HSE06 on r2SCAN geometries gives the recoil ejection of HfF from the surface of originally bare monoclinic HfO2(-111) on which O has been replaced by 2 F at 1.5 per nm² (kick along the outward normal to the entire HfF group with the ligands it shares with neighbours, 6 Hf–O and 1 F–Hf surface bonds, Hf 1.93 Å beneath the top atom, cell area 1.31 nm², 0 K) (remark: not checked against measurements) a single-point removal energy of neutral HfF with no geometry optimization of 21.36 eV.

HSE06 on r2SCAN geometries gives the recoil ejection of SiF2(OH) from the surface of α-cristobalite SiO2(101), 4.9 nm⁻² F, + 3.7 nm⁻² HF (whole SiF2(OH) group kicked along the outward surface normal, 1 Si–O bond to the surface, group's Si atom 1.03 Å below the topmost atom, 1.63 nm² cell, 0 K) (remark: not checked against measurements) a single-point removal energy of neutral SiF2(OH) with no geometry optimization of 6.50 eV.

DFT-r2SCAN predicts that the recoil ejection of Mo from the surface of Mo(110), with half a layer of O in threefold hollows (2×1) (kick along the outward normal to the Mo atom, which has 10 Mo-Mo and 2 Mo-O bonds to the surface and lies 1.12 Å below the highest atom, 1.12 nm² cell at 0 K) (remark: this method missed its lab check on differences between elements' cohesive energies) has an unrelaxed removal energy of neutral Mo (all atoms fixed) of 9.10 eV.

HSE06 on r2SCAN geometries predicts that the recoil ejection of SiH from the surface of Si(100)-(2×1), with one OH and one H on each dimer, and every OH on the same side of the row (kick along the outward normal to the group SiH as a whole, which has 3 Si-Si bonds to the surface and whose Si lies 2.04 Å below the highest atom, 1.18 nm² cell at 0 K) (remark: the same calculation in r2SCAN missed its lab check on differences between elements' cohesive energies) has a single-point removal energy of neutral SiH with no geometry optimization of 7.05 eV.